Simulation summary

AlGaNP (P3m1), ε_biax = +0.8% in the (0001) plane by PBE -> minimum optical phonon frequency ω_min at the Γ point (imaginary modes negative) 76.30 1/cm